crystal  space group  case  theory  result
Sr3MgIr8  R3m  193Ir Mössbauer spectrum  DFT (r2SCAN)  average isomer shift relative to Ir metal 1.18 mm/s
Ca3YGa4  P4/mmm  -  DFT (r2SCAN)  450 nm reflectance 60 %; 550 nm reflectance 62 %; 633 nm reflectance 57 %; 650 nm reflectance 57 %
Cu2Au  Pnma  -  DFT (r2SCAN)  average QTAIM charge of Cu 0.24 e; average QTAIM charge of Au -0.48 e
Cs2Ag2SrBr6  C2/m  -  r2SCAN+rVV10  nearest-neighbour Ag–Br distance 2.56 Å; nearest-neighbour Sr–Br distance 3.00 Å; nearest-neighbour Cs–Br distance 3.62 Å